At the r²SCAN level, an O atom (bonded to 2 In and 2 Zn; 3.26 Å from the defect) at interstitial H (charge +1; as a hydroxyl; nearest metals Zn at 2.4 Å, In at 2.5 Å, Zn at 2.8 Å, Zn at 2.9 Å and Ga at 3.2 Å) in a-InGaZnO4 (low density, 4.75 g/cc) (remark: such values missed their lab check; a learned potential made the glass; includes a lasting rearrangement of the glass) shows a C_Q(¹⁷O) of -2.69 MHz and an electric-field-gradient (EFG) asymmetry η of 0.56.